Relaxed structures from a DFT study of a Ge vacancy near the interface of SiO2 on Ge(001)

They can include metastable forms and reference structures, such as a clean host or a free molecule. Learned potentials proposed many of the starting structures, and made any amorphous part.

A periodic cell (Ge95H4O71Si30), relaxed in HSE06:
200
Lattice="11.3532 0 0 0 11.3532 0 -0.0758 -0.4005 28.642" pbc="T T T"
O 0.001 5.618 0.413
O 5.655 11.113 0.431
Ge 9.881 10.036 0.646
Ge 6.919 6.85 0.841
Ge 10.277 4.314 0.917
Ge 6.692 1.061 1.015
Ge 3.687 3.621 1.103
Ge 4.538 9.957 1.148
Ge 2.038 1.788 1.165
Ge 1.164 6.719 1.153
Ge 8.453 5.435 2.176
Ge 11.209 8.501 2.186
Ge 0.074 2.672 2.331
Ge 8.466 11.218 2.251
Ge 5.499 2.647 2.41
Ge 5.676 8.259 2.426
Ge 2.881 11.225 2.43
Ge 2.741 5.405 2.461
Ge 9.852 6.955 3.625
Ge 9.922 1.243 3.683
Ge 7.063 4.05 3.688
Ge 1.361 9.757 3.695
Ge 4.211 6.851 3.79
Ge 7.149 9.723 3.756
Ge 4.264 1.191 3.933
Ge 1.357 4.04 3.916
Ge 8.492 2.64 5.121
Ge 11.253 5.537 5.147
Ge 2.767 8.309 5.139
Ge 11.321 11.163 5.144
Ge 5.672 5.446 5.176
Ge 8.518 8.297 5.183
Ge 5.711 11.099 5.226
Ge 2.811 2.61 5.29
Ge 1.371 1.176 6.639
Ge 7.119 1.204 6.598
Ge 4.27 4.034 6.642
Ge 9.878 4.079 6.566
Ge 1.369 6.887 6.589
Ge 7.076 6.88 6.595
Ge 4.216 9.693 6.582
Ge 9.945 9.713 6.597
Ge 5.697 2.6 8.048
Ge 11.31 2.653 7.986
Ge 2.809 5.459 8.007
Ge 8.485 5.461 8.027
Ge -0.015 8.286 8.044
Ge 5.627 8.273 7.998
Ge 2.803 11.09 8.032
Ge 8.518 11.129 8.009
Ge 4.24 1.163 9.432
Ge 9.916 1.228 9.405
Ge 1.4 4.024 9.439
Ge 4.221 6.865 9.439
Ge 7.064 9.694 9.396
Ge 7.111 4.039 9.475
Ge 9.917 6.852 9.476
Ge 1.405 9.664 9.485
Ge 2.822 2.581 10.849
Ge 5.643 5.449 10.844
Ge 8.46 8.286 10.848
Ge 5.658 11.081 10.842
Ge 11.318 11.153 10.794
Ge 8.552 2.62 10.889
Ge 0.004 5.423 10.904
Ge 2.813 8.216 10.921
Ge 1.432 1.096 12.245
Ge 7.084 1.176 12.219
Ge 9.879 9.763 12.195
Ge 4.286 3.985 12.255
Ge 7.06 6.841 12.293
Ge 4.262 9.641 12.298
Ge 10.045 3.941 12.38
Ge 1.427 6.774 12.399
Ge 8.51 5.4 13.646
Ge 11.314 8.388 13.573
Ge 5.605 2.478 13.662
Ge 2.892 11.11 13.685
Ge 8.432 11.134 13.669
Ge 0.142 2.447 13.813
Ge 2.888 5.232 13.823
Ge 5.666 8.265 13.789
Ge 9.759 7.061 14.896
Ge 7.11 3.867 15.032
Ge 9.877 1.155 15.11
Ge 3.826 1.537 15.114
Ge 1.423 9.716 15.077
Ge 4.096 6.859 15.206
Ge 6.869 9.924 15.161
Ge 1.746 3.579 15.435
O 0.467 4.753 15.879
Ge 5.818 5.469 16.318
Ge 8.595 8.644 16.313
Ge 8.901 2.947 16.421
Ge 0.161 6.4 16.4
Ge 2.212 7.85 16.442
Ge 11.086 10.865 16.435
Ge 5.31 0.088 16.471
H 9.927 4.052 16.582
O 10.093 9.443 16.736
O 2.135 3.03 17.156
O 6.501 1.103 17.305
O 6.754 5.907 17.723
O 4.544 10.503 17.798
O 8.174 8.079 17.921
H 2.56 8.254 17.871
O 10.663 6.322 17.959
O -0.024 -0.058 18.138
O 8.518 2.491 18.091
O 5.535 8.09 18.244
Si 7.059 1.978 18.537
Si 2.232 3.651 18.644
Si 6.93 7.317 18.555
O 1.334 4.975 18.709
O 6.119 3.257 18.805
Si 5.068 9.485 18.934
O 3.753 4.129 18.958
O 8.866 10.732 19.168
Si 0.082 5.807 19.272
Si 10.468 10.833 19.425
O 6.366 10.021 19.714
Si 5.093 3.937 19.827
O 7.106 1.145 19.912
O 1.804 2.661 19.878
O 3.912 9.133 19.988
O 10.914 9.406 20.024
O 0.704 7.067 20.055
O 7.238 7.195 20.148
Si 7.583 10.973 20.123
O 10.445 4.916 20.169
O 5.584 5.373 20.347
O 10.733 0.588 20.552
Si 0.385 8.383 20.915
O 9.353 2.742 21.227
O 4.941 3.096 21.189
Si 6.827 5.994 21.163
O 8.052 4.965 21.259
Si 9.524 4.341 21.352
O 3.321 6.932 21.401
Si 3.314 8.558 21.364
O 1.776 9.05 21.418
Si 1.667 3.027 21.463
O 1.732 4.667 21.519
Si 10.38 1.596 21.731
O 7.948 10.719 21.669
O 0.377 2.363 22.131
O 10.955 7.864 22.239
Si 2.635 5.775 22.309
O 2.841 2.487 22.43
Si 4.201 3.333 22.614
O 4.171 9.133 22.607
O 6.399 6.394 22.679
O 10.265 4.666 22.759
O 9.74 0.772 22.975
O 3.829 4.88 22.953
Si 8.259 0.124 23.065
O 7.211 1.329 23.291
O 4.848 0.209 23.433
O 1.685 6.54 23.369
Si 0.346 7.43 23.616
O 5.114 2.792 23.807
Si 4.386 10.088 23.892
Si 5.795 1.356 24.054
Si 9.879 5.19 24.232
O 8.294 5.408 24.168
Si 7.026 6.377 24.188
O 0.727 8.809 24.339
O 8.072 10.415 24.263
O 10.684 6.561 24.514
O 7.534 7.869 24.491
O 2.974 10.24 24.646
O 5.576 9.528 24.845
Si 7.172 9.329 25.054
O 10.17 4.156 25.442
O 6.117 5.832 25.433
Si 1.74 9.502 25.363
O 6.012 1.136 25.645
O 8.246 2.465 26.072
O 2.368 8.337 26.289
O 0.88 10.551 26.251
Si 9.154 3.693 26.619
O 7.614 9.376 26.619
Si 6.788 2.096 26.692
H 9.565 7.764 26.673
O 5.948 3.495 26.773
Si 6.5 5.021 26.806
O 8.127 4.924 26.97
Si 8.632 8.502 27.547
Si 0.879 10.811 27.85
Si 2.5 8.288 27.889
O 9.886 3.215 27.967
O 1.728 0.799 28.134
O 7.027 1.438 28.127
O 5.912 5.724 28.146
H 3.962 3.553 28.302
O 3.996 8.644 28.347
O 2.024 6.846 28.391
O 1.539 9.463 28.513
O 10.807 -0.395 28.588
O 7.873 7.556 28.59

A periodic cell (Ge95H4O71Si30, charge -1, net moment 1 μB), relaxed in HSE06:
200
Lattice="11.3532 0 0 0 11.3532 0 -0.0758 -0.4005 28.642" pbc="T T T"
O 0.007 5.625 0.405
O 5.66 11.126 0.422
Ge 9.879 10.038 0.656
Ge 6.929 6.851 0.833
Ge 10.284 4.32 0.911
Ge 6.699 1.068 1.02
Ge 3.687 3.625 1.101
Ge 4.543 9.968 1.139
Ge 2.039 1.79 1.163
Ge 1.167 6.721 1.161
Ge 8.459 5.439 2.173
Ge 11.21 8.505 2.191
Ge 0.077 2.678 2.33
Ge 8.468 11.224 2.259
Ge 5.501 2.654 2.408
Ge 5.682 8.267 2.413
Ge 2.885 11.229 2.428
Ge 2.743 5.406 2.466
Ge 9.853 6.959 3.627
Ge 9.925 1.252 3.685
Ge 7.066 4.058 3.685
Ge 1.364 9.765 3.694
Ge 4.216 6.861 3.782
Ge 7.148 9.727 3.758
Ge 4.265 1.198 3.932
Ge 1.358 4.043 3.919
Ge 8.493 2.649 5.121
Ge 11.255 5.542 5.149
Ge 2.77 8.317 5.137
Ge 11.324 11.17 5.143
Ge 5.675 5.457 5.17
Ge 8.518 8.301 5.184
Ge 5.71 11.106 5.227
Ge 2.813 2.615 5.294
Ge 1.37 1.183 6.64
Ge 7.119 1.213 6.597
Ge 4.275 4.048 6.637
Ge 9.878 4.086 6.569
Ge 1.372 6.895 6.588
Ge 7.076 6.886 6.597
Ge 4.215 9.7 6.583
Ge 9.945 9.722 6.595
Ge 5.699 2.615 8.044
Ge 11.31 2.66 7.988
Ge 2.812 5.468 8.005
Ge 8.484 5.468 8.031
Ge -0.016 8.294 8.04
Ge 5.626 8.28 7.998
Ge 2.802 11.099 8.034
Ge 8.517 11.137 8.007
Ge 4.239 1.182 9.423
Ge 9.912 1.237 9.405
Ge 1.403 4.034 9.435
Ge 4.222 6.872 9.443
Ge 7.061 9.704 9.394
Ge 7.11 4.048 9.483
Ge 9.918 6.861 9.476
Ge 1.402 9.672 9.484
Ge 2.824 2.595 10.847
Ge 8.45 8.289 10.844
Ge 5.653 11.1 10.83
Ge 11.312 11.16 10.793
Ge 8.554 2.628 10.898
Ge 0.006 5.431 10.9
Ge 5.642 5.458 10.856
Ge 2.812 8.228 10.921
Ge 1.424 1.114 12.239
Ge 7.074 1.185 12.221
Ge 9.867 9.767 12.189
Ge 4.281 3.99 12.264
Ge 7.058 6.856 12.305
Ge 4.264 9.663 12.282
Ge 10.044 3.963 12.384
Ge 1.432 6.776 12.399
Ge 11.305 8.389 13.559
Ge 5.631 2.509 13.674
Ge 8.489 5.388 13.656
Ge 2.881 11.119 13.669
Ge 8.426 11.139 13.667
Ge 0.149 2.47 13.815
Ge 2.912 5.269 13.835
Ge 5.629 8.276 13.776
Ge 9.769 7.042 14.883
Ge 9.866 1.177 15.095
Ge 3.831 1.541 15.091
Ge 7.04 3.965 15.065
Ge 1.415 9.714 15.06
Ge 6.862 9.91 15.149
Ge 4.194 6.83 15.229
Ge 1.789 3.574 15.443
O 0.496 4.724 15.918
Ge 8.582 8.611 16.298
Ge 8.845 2.973 16.373
Ge 0.199 6.394 16.368
Ge 2.256 7.835 16.374
Ge 11.064 10.863 16.411
Ge 5.3 0.082 16.467
H 9.91 4.043 16.539
Ge 5.546 5.214 16.561
O 10.057 9.458 16.73
O 2.161 3.012 17.178
O 6.47 1.094 17.333
O 6.717 5.86 17.759
H 2.529 8.249 17.82
O 4.521 10.495 17.791
O 10.71 6.348 17.94
O 8.16 8.042 17.904
O -0.037 -0.064 18.122
O 8.511 2.488 18.056
O 5.528 8.089 18.222
Si 7.07 1.97 18.541
Si 6.906 7.271 18.521
Si 2.23 3.623 18.668
O 1.351 4.96 18.731
O 6.133 3.236 18.869
Si 5.059 9.473 18.916
O 3.739 4.069 19.062
O 8.865 10.679 19.174
Si 0.102 5.816 19.256
Si 10.465 10.826 19.41
O 6.342 10.033 19.706
O 7.158 1.136 19.916
O 1.758 2.636 19.894
Si 5.102 3.901 19.888
O 3.915 9.113 19.989
O 10.945 9.418 20.029
O 0.726 7.066 20.059
O 7.197 7.2 20.135
Si 7.581 10.95 20.116
O 10.444 4.946 20.155
O 5.565 5.343 20.412
O 10.703 0.598 20.531
Si 0.401 8.381 20.914
O 9.355 2.768 21.213
Si 6.82 6.009 21.164
O 4.973 3.055 21.255
Si 9.528 4.367 21.337
O 8.061 4.998 21.272
O 3.324 6.915 21.416
Si 3.325 8.54 21.364
O 1.789 9.038 21.439
Si 1.649 3.012 21.475
O 1.721 4.652 21.541
Si 10.361 1.603 21.714
O 7.923 10.695 21.672
O 0.361 2.345 22.15
O 10.959 7.862 22.233
Si 2.63 5.759 22.318
O 2.827 2.474 22.441
Si 4.189 3.312 22.648
O 4.182 9.113 22.612
O 10.272 4.677 22.75
O 6.407 6.421 22.689
O 9.71 0.78 22.954
O 3.817 4.863 22.976
Si 8.236 0.121 23.052
O 7.188 1.327 23.288
O 1.682 6.533 23.377
O 4.842 0.191 23.452
Si 0.344 7.427 23.611
O 5.074 2.77 23.864
Si 4.389 10.065 23.897
Si 5.783 1.342 24.073
Si 9.881 5.19 24.223
O 8.295 5.402 24.171
Si 7.034 6.383 24.192
O 0.719 8.806 24.338
O 8.063 10.421 24.263
O 10.678 6.564 24.513
O 7.556 7.866 24.518
O 2.977 10.216 24.654
O 5.579 9.508 24.852
Si 7.178 9.33 25.061
O 10.177 4.154 25.432
O 6.123 5.832 25.436
Si 1.734 9.49 25.365
O 6.029 1.115 25.661
O 8.259 2.459 26.069
O 2.351 8.321 26.293
O 0.881 10.546 26.251
Si 9.165 3.69 26.611
O 7.623 9.395 26.625
Si 6.803 2.09 26.695
H 9.593 7.806 26.665
O 5.96 3.488 26.766
Si 6.508 5.015 26.805
O 8.135 4.918 26.966
Si 8.643 8.514 27.546
Si 0.877 10.809 27.85
Si 2.501 8.29 27.893
O 9.902 3.219 27.958
O 1.725 0.797 28.131
O 7.049 1.447 28.135
O 5.917 5.709 28.148
H 3.958 3.557 28.299
O 3.998 8.667 28.329
O 2.045 6.848 28.41
O 7.882 7.529 28.548
O 1.534 9.46 28.514
O 10.803 -0.396 28.582

A periodic cell (Ge95H4O71Si30, charge -2), relaxed in HSE06:
200
Lattice="11.3532 0 0 0 11.3532 0 -0.0758 -0.4005 28.642" pbc="T T T"
O 0.016 5.635 0.393
O 5.668 11.143 0.412
Ge 9.875 10.046 0.664
Ge 6.943 6.851 0.824
Ge 10.292 4.329 0.899
Ge 6.705 1.077 1.031
Ge 3.687 3.633 1.097
Ge 4.549 9.984 1.126
Ge 2.04 1.796 1.158
Ge 1.168 6.725 1.172
Ge 8.464 5.441 2.168
Ge 11.21 8.512 2.193
Ge 0.08 2.688 2.324
Ge 8.47 11.233 2.268
Ge 5.5 2.665 2.409
Ge 5.689 8.278 2.393
Ge 2.89 11.238 2.425
Ge 2.744 5.41 2.47
Ge 9.853 6.964 3.627
Ge 9.929 1.266 3.684
Ge 7.069 4.066 3.682
Ge 1.366 9.775 3.691
Ge 4.222 6.875 3.77
Ge 7.146 9.733 3.756
Ge 4.264 1.209 3.932
Ge 1.359 4.047 3.921
Ge 8.495 2.66 5.12
Ge 11.257 5.551 5.149
Ge 2.775 8.328 5.13
Ge 11.328 11.183 5.14
Ge 5.678 5.472 5.16
Ge 8.517 8.309 5.183
Ge 5.71 11.116 5.226
Ge 2.814 2.624 5.297
Ge 1.369 1.194 6.642
Ge 7.119 1.226 6.593
Ge 4.278 4.067 6.629
Ge 9.877 4.098 6.569
Ge 1.376 6.908 6.582
Ge 7.074 6.896 6.596
Ge 4.213 9.712 6.582
Ge 9.944 9.735 6.588
Ge 5.7 2.636 8.036
Ge 11.31 2.673 7.989
Ge 2.815 5.482 8.001
Ge 8.484 5.48 8.032
Ge -0.016 8.308 8.032
Ge 5.624 8.292 7.996
Ge 2.8 11.112 8.035
Ge 8.517 11.15 8.002
Ge 4.237 1.207 9.412
Ge 9.908 1.25 9.406
Ge 1.405 4.051 9.431
Ge 4.223 6.885 9.445
Ge 7.057 9.72 9.388
Ge 7.11 4.06 9.487
Ge 9.92 6.876 9.47
Ge 1.397 9.682 9.483
Ge 2.824 2.614 10.843
Ge 8.444 8.299 10.834
Ge 5.647 11.126 10.815
Ge 11.309 11.172 10.793
Ge 8.556 2.641 10.905
Ge 0.009 5.447 10.896
Ge 5.643 5.471 10.86
Ge 2.809 8.245 10.921
Ge 1.415 1.139 12.234
Ge 7.064 1.199 12.222
Ge 9.855 9.779 12.184
Ge 4.274 4.005 12.269
Ge 7.059 6.878 12.305
Ge 4.261 9.696 12.265
Ge 10.046 3.986 12.387
Ge 1.436 6.784 12.403
Ge 11.296 8.4 13.549
Ge 5.658 2.554 13.681
Ge 8.468 5.382 13.659
Ge 5.587 8.282 13.748
Ge 2.867 11.138 13.66
Ge 8.416 11.15 13.668
Ge 0.156 2.498 13.823
Ge 2.941 5.309 13.851
Ge 9.783 7.026 14.871
Ge 9.847 1.212 15.083
Ge 3.846 1.554 15.071
Ge 6.948 4.087 15.11
Ge 1.401 9.726 15.051
Ge 6.848 9.893 15.128
Ge 4.299 6.799 15.264
Ge 1.839 3.568 15.456
O 0.541 4.703 15.963
Ge 8.783 3.022 16.323
Ge 0.248 6.393 16.336
Ge 2.305 7.836 16.305
Ge 8.571 8.584 16.282
Ge 11.032 10.878 16.398
Ge 5.293 0.074 16.467
H 9.891 4.051 16.495
O 10.01 9.487 16.727
Ge 5.337 5.043 16.776
O 2.182 2.98 17.209
O 6.458 1.069 17.36
O 6.672 5.814 17.798
H 2.504 8.255 17.767
O 4.501 10.492 17.794
O 10.773 6.378 17.924
O 8.152 7.995 17.883
O 8.499 2.506 18.018
O 11.287 -0.056 18.118
O 5.531 8.096 18.202
Si 7.087 1.958 18.541
Si 6.886 7.231 18.496
Si 2.211 3.573 18.702
O 1.391 4.951 18.753
O 6.135 3.194 18.934
Si 5.051 9.462 18.907
O 3.697 3.923 19.244
Si 0.135 5.817 19.239
O 8.867 10.607 19.206
Si 10.463 10.81 19.41
O 6.316 10.047 19.712
O 7.226 1.125 19.916
O 1.631 2.606 19.903
Si 5.116 3.839 19.969
O 3.919 9.077 19.991
O 10.994 9.414 20.019
O 10.447 4.963 20.128
O 0.754 7.05 20.077
O 7.159 7.2 20.127
Si 7.579 10.925 20.122
O 5.545 5.309 20.447
O 10.677 0.576 20.548
Si 0.422 8.371 20.914
O 9.37 2.779 21.194
Si 6.808 6.006 21.153
Si 9.534 4.38 21.307
O 8.065 5.01 21.26
O 5.076 3.026 21.367
O 3.323 6.88 21.433
Si 3.337 8.506 21.368
Si 1.612 2.986 21.482
O 1.806 9.015 21.467
O 1.689 4.625 21.57
Si 10.343 1.598 21.717
O 7.883 10.68 21.692
O 0.347 2.31 22.199
O 10.957 7.861 22.228
Si 2.613 5.731 22.33
O 2.832 2.442 22.392
O 4.2 9.077 22.616
Si 4.179 3.279 22.685
O 10.274 4.686 22.727
O 6.408 6.421 22.686
O 9.664 0.793 22.957
O 3.788 4.828 23.003
Si 8.197 0.125 23.057
O 7.148 1.33 23.309
O 1.671 6.522 23.385
O 4.837 0.155 23.483
Si 0.332 7.417 23.606
O 4.992 2.724 23.95
Si 4.387 10.023 23.906
Si 5.754 1.318 24.113
Si 9.876 5.179 24.202
O 8.29 5.383 24.161
Si 7.037 6.375 24.183
O 0.696 8.794 24.347
O 8.036 10.425 24.275
O 10.662 6.557 24.506
O 7.57 7.854 24.521
O 2.971 10.175 24.652
O 5.571 9.466 24.871
Si 7.175 9.314 25.068
O 10.179 4.138 25.408
O 6.126 5.825 25.43
Si 1.72 9.47 25.367
O 6.033 1.087 25.696
O 8.266 2.446 26.067
O 0.882 10.541 26.25
O 2.326 8.299 26.301
Si 9.174 3.683 26.597
O 7.622 9.381 26.631
Si 6.815 2.082 26.706
H 9.634 7.847 26.657
O 5.971 3.48 26.764
Si 6.517 5.01 26.797
O 8.144 4.91 26.95
Si 8.661 8.517 27.545
Si 0.875 10.809 27.849
O 9.922 3.226 27.942
Si 2.502 8.294 27.898
O 1.724 0.796 28.126
O 5.928 5.706 28.139
O 7.076 1.462 28.153
H 3.956 3.566 28.294
O 4 8.7 28.304
O 2.075 6.853 28.439
O 7.923 7.486 28.517
O 1.529 9.46 28.516
O 10.799 -0.394 28.576

A periodic cell (Ge95H4O71Si30, charge -2), relaxed in HSE06:
200
Lattice="11.3532 0 0 0 11.3532 0 -0.0758 -0.4005 28.642" pbc="T T T"
O 11.34 5.668 0.378
O 5.642 11.184 0.393
Ge 9.848 10.078 0.653
Ge 6.933 6.86 0.808
Ge 10.271 4.354 0.88
Ge 6.686 1.098 1.047
Ge 2.012 1.819 1.135
Ge 3.661 3.655 1.075
Ge 4.523 10.017 1.092
Ge 1.144 6.756 1.153
Ge 8.437 5.449 2.159
Ge 11.184 8.541 2.175
Ge 0.055 2.715 2.303
Ge 8.447 11.253 2.267
Ge 5.468 2.692 2.399
Ge 2.719 5.436 2.443
Ge 5.667 8.306 2.353
Ge 2.863 11.262 2.401
Ge 9.827 6.985 3.603
Ge 9.906 1.296 3.668
Ge 7.038 4.088 3.674
Ge 4.198 6.904 3.735
Ge 1.339 9.803 3.673
Ge 7.115 9.752 3.736
Ge 4.229 1.236 3.915
Ge 1.329 4.081 3.894
Ge 8.469 2.684 5.105
Ge 5.644 5.505 5.138
Ge 11.232 5.579 5.132
Ge 2.753 8.352 5.103
Ge 11.301 11.214 5.121
Ge 8.49 8.33 5.154
Ge 5.682 11.142 5.201
Ge 2.776 2.659 5.269
Ge 1.336 1.234 6.617
Ge 7.088 1.252 6.572
Ge 4.233 4.103 6.601
Ge 9.854 4.12 6.551
Ge 1.351 6.942 6.562
Ge 7.047 6.925 6.566
Ge 4.185 9.74 6.555
Ge 9.909 9.765 6.558
Ge 5.658 2.669 7.994
Ge 11.275 2.692 7.982
Ge 2.778 5.514 7.99
Ge 8.453 5.508 7.995
Ge 5.607 8.328 7.967
Ge 11.315 8.356 8.002
Ge 2.772 11.153 7.994
Ge 8.485 11.175 7.98
Ge 4.207 1.238 9.377
Ge 9.877 1.25 9.4
Ge 1.367 4.074 9.42
Ge 7.072 4.083 9.433
Ge 4.209 6.928 9.409
Ge 9.893 6.913 9.415
Ge 1.363 9.755 9.449
Ge 7.029 9.753 9.379
Ge 11.292 -0.141 10.828
Ge 2.785 2.613 10.822
Ge 8.493 2.656 10.849
Ge 5.629 5.502 10.814
Ge 2.793 8.324 10.843
Ge 8.45 8.343 10.802
Ge 5.613 11.173 10.799
Ge 11.292 5.477 10.855
Ge 7.042 1.212 12.228
Ge 4.212 4.074 12.197
Ge 7.045 6.933 12.243
Ge 4.191 9.789 12.249
Ge 9.83 9.796 12.219
Ge 1.297 1.274 12.292
Ge 9.972 3.97 12.317
Ge 1.413 6.865 12.259
Ge 11.311 8.373 13.542
Ge 5.6 2.618 13.624
Ge 8.466 5.431 13.588
Ge 2.723 -0.174 13.681
Ge 8.422 -0.159 13.718
Ge 2.742 5.309 13.699
Ge 5.624 8.397 13.652
Ge 0.25 2.845 13.906
Ge 10.059 6.766 14.877
Ge 4.157 6.942 14.914
Ge 9.973 1.258 15.007
Ge 7.038 4.023 15.039
Ge 3.889 1.518 15.054
Ge 1.354 9.68 15.119
Ge 6.937 9.811 15.158
Ge 2.497 3.7 15.994
Ge 8.716 8.356 16.244
Ge 8.85 2.97 16.325
Ge 5.392 5.354 16.27
Ge 0.646 5.795 16.255
Ge 2.298 7.742 16.275
Ge 10.975 10.86 16.443
Ge 5.352 0.056 16.512
H 9.879 4.098 16.482
O 4.016 4.347 16.754
O 9.889 9.52 16.821
O 6.514 1.078 17.377
O 2.046 2.73 17.509
O 10.962 6.094 17.741
H 2.68 8.115 17.712
O 6.232 5.796 17.793
O 8.197 7.598 17.755
O 4.495 10.585 17.87
O 8.51 2.57 18.037
O 5.672 8.28 18.072
O 11.218 -0.04 18.16
Si 6.804 7.167 18.415
Si 7.115 1.977 18.57
O 1.474 4.841 18.933
Si 5.076 9.507 18.922
O 6.134 3.175 18.989
Si 2.182 3.4 18.957
Si 0.176 5.743 19.194
O 8.844 10.562 19.294
O 3.666 3.674 19.501
Si 10.439 10.813 19.475
O 6.269 10.103 19.815
O 7.284 1.149 19.945
O 0.723 7.067 19.936
O 3.968 8.938 19.948
O 7.064 7.133 20.04
Si 5.134 3.74 20.087
O 10.424 4.987 20.097
O 10.985 9.415 20.055
O 1.512 2.514 20.152
Si 7.567 10.944 20.197
O 5.502 5.241 20.515
O 10.664 0.561 20.635
Si 0.439 8.331 20.87
Si 6.782 5.976 21.135
O 9.426 2.786 21.229
O 8.061 5.003 21.23
Si 9.541 4.393 21.294
Si 3.355 8.455 21.349
O 1.829 8.979 21.403
O 5.169 2.974 21.522
O 3.308 6.833 21.473
Si 1.58 2.952 21.707
Si 10.345 1.587 21.813
O 1.657 4.592 21.753
O 7.845 10.696 21.767
O 11.022 7.767 22.188
O 0.324 2.257 22.426
Si 2.631 5.71 22.429
O 2.858 2.432 22.538
O 4.2 9.089 22.582
O 10.279 4.728 22.706
O 6.423 6.448 22.661
Si 4.216 3.265 22.796
O 9.63 0.789 23.033
Si 8.164 0.132 23.133
O 3.83 4.823 23.075
O 7.131 1.347 23.388
O 4.839 0.152 23.527
O 1.724 6.547 23.483
Si 0.35 7.41 23.612
Si 4.365 10.012 23.894
O 4.983 2.716 24.09
O 8.289 5.391 24.137
Si 5.742 1.304 24.198
Si 9.875 5.192 24.188
Si 7.032 6.376 24.166
O 0.648 8.824 24.314
O 7.992 10.426 24.343
O 10.664 6.564 24.508
O 7.554 7.852 24.533
O 2.935 10.169 24.61
O 5.524 9.426 24.874
Si 7.126 9.294 25.1
Si 1.677 9.491 25.338
O 10.171 4.134 25.38
O 6.115 5.801 25.396
O 6.032 1.051 25.776
O 8.26 2.445 26.069
O 0.853 10.573 26.22
O 2.272 8.319 26.277
Si 9.17 3.689 26.576
H 9.626 7.902 26.633
Si 6.824 2.083 26.742
O 7.545 9.341 26.671
O 5.975 3.479 26.79
Si 6.513 5.012 26.778
O 8.141 4.919 26.92
Si 8.647 8.52 27.551
Si 0.84 10.839 27.821
O 9.925 3.247 27.922
Si 2.467 8.327 27.872
O 1.692 0.824 28.102
O 5.926 5.744 28.102
O 7.118 1.496 28.197
H 3.937 3.587 28.273
O 3.966 8.751 28.261
O 2.059 6.886 28.426
O 10.762 -0.364 28.545
O 7.989 7.447 28.535
O 1.49 9.489 28.49
